According to DFT-PBEsol, trigonal Ca2SrTe3 [P-3m1] has an incompressibility of 39 GPa.